At the r2SCAN+rVV10 level, the 121Sb Mössbauer resonance in Rb2TlSb2 (C2/m) shows an average Mössbauer isomer shift (IS) referenced to InSb of -0.67 mm/s. According to r²SCAN, the 121Sb Mössbauer resonance in Sc11Sb3O24 (P1) has an average Mössbauer isomer shift (IS) referenced to InSb of 8.02 mm/s. According to r²SCAN, the 121Sb Mössbauer resonance in YbSb2S4 (Pnma) has an average Mössbauer isomer shift (IS) referenced to InSb of -5.43 mm/s. At the r²SCAN level, the 121Sb Mössbauer resonance in La2CoNi3Sb4 (P-4m2) shows an average Mössbauer isomer shift (IS) referenced to InSb of 1.28 mm/s.